Simulation summary

We ran HSE06 on an isolated sheet of SrBiS2F and found that its calculated widest gap near the Fermi level is 1.411 eV and its calculated gap between filled and empty levels is 1.411 eV.

We ran PBE on Au_Ni in Y2PdNiBi2 in R3m, No. 160 (1/4 substitution) (remark: doubtful: it includes the strain energy of another functional's geometry) and found that its substitution energy is 0.0 eV.

We ran LDA on CoZnAsBr(11-20) in R3m, No. 160 (slab thickness = 7.0 Å) and found that its work function is 4.7 eV.

When WC-type niobium nitride is calculated with optB88-vdW, the density of states within about 0.2 eV of the Fermi level is 0.114 states/eV per atom.

When SnMgO2 in P21/m, No. 11 is calculated with MACE-MPA-0 (machine-learned potential), the volume is 17 Å³ per atom.

When the (11-20) surface of ZnGeN2 in R3m (8.1 Å film) is calculated with HSE06, the ionization energy is 6.2 eV.

When Pb2SeTe in R-3m is calculated with PET-OMAD-S (machine-learned potential), the formation energy is -0.4 eV per atom.

When BaSr3Sn4O12 in Im-3m is calculated with PBEsol, the density is 6.515 g/cm³, the mean distance to the nearest neighbour is 2.207 Å, the lattice constant a is 8.163 Å, the mean distance from Ba to its 12 nearest neighbours is 2.915 Å and the mean distance from Sr to its 12 nearest neighbours is 2.876 Å.